crystal  symmetry  functional  result
CaPS4  P-1  r2SCAN+rVV10 shifted to the HSE06 gap  direct absorption onset at α = 1 μm⁻¹ 3.57 eV; calculated energy difference ΔE (absorption onset minus band gap) 0.13 eV; direct absorption onset at α = 10 μm⁻¹ 4.10 eV; absorption coefficient at 589 nm from direct transitions 0.00 per μm; ideal solar conversion efficiency of a 0.5 micron thick PV cell without phonon-assisted absorption 1.0 %
KMg2Cl5  Cmcm  DFT-r2SCAN  ΔE_hull 42 meV/atom; cohesive energy of the solid 3.50 eV atom⁻¹; mass density 2.31 g/cm3
La2Co4Ge3P  P4mm  DFT-r2SCAN  volume per atom 16.8 Å³ per atom
TlZnPdF₆  Imma, orthorhombic  DFT-r2SCAN  magnetization M 0.00 μB per atom
La4MgAg  P4/mmm  DFT-r2SCAN  unscreened plasma frequency 3.41 eV; root-mean-square Fermi velocity 3.93 ×10⁵ m/s; ρ0 × λ 17.8 ×10⁻¹⁶ Ω m²; smallest principal plasma frequency 2.86 eV; plasma frequency along the direction where it is highest 3.66 eV; resistivity–mean free path product along the best axis 15.1 ×10⁻¹⁶ Ω m²
Ba3Mn2NbO9  C2/m  r2SCAN+U shifted to the HSE06 gap  index of refraction at 589 nm for light polarized 35° from the c-axis 3.66; refractive index at 589 nm for light polarized along b 2.61; n(589 nm) at 37° from the a axis 2.84
Sc₄BiS₂  Cmcm, orthorhombic  DFT-r2SCAN  modulus of the sulfur nuclear quadrupole coupling e²Qq/h 2.76 MHz; highest NQR transition frequency for S 1.56 MHz
NdCrO₄  I4₁/amd, tetragonal  r2SCAN+U  modulus of the oxygen nuclear quadrupole coupling e²Qq/h 3.19 MHz; highest NQR transition frequency for O 0.886 MHz
Rb₄Ca₃H₁₀  I4/mmm, tetragonal  r2SCAN shifted to the HSE06 gap  ordinary refractive index at 589 nm 1.71; refractive index along the c axis at 589 nm 1.70
Cs2SnBr5Cl  I4mm  r2SCAN+rVV10  zz component of the Cs electric-field-gradient tensor in its principal axis system 0.79 ×10²¹ V/m²; cesium electric field gradient (EFG) asymmetry parameter 0.03; modulus of the cesium nuclear quadrupole coupling e²Qq/h 0.065 MHz; highest NQR transition frequency for Cs 0.014 MHz; zz component of the Sn electric-field-gradient tensor in its principal axis system 0.25 ×10²¹ V/m²; tin electric field gradient (EFG) asymmetry parameter 0.00
Ba₂BiInTe₅  Cmc2₁, orthorhombic  DFT-r2SCAN  r²SCAN energy gap without spin-orbit interaction 1.12 eV
YScSe₃  C2, monoclinic  r2SCAN+rVV10  elastic constant C44 34.0 GPa; elastic constant C55 36.5 GPa; elastic constant C66 32.9 GPa; elastic constant C15 -5.4 GPa; elastic constant C25 4.4 GPa; elastic constant C35 -0.2 GPa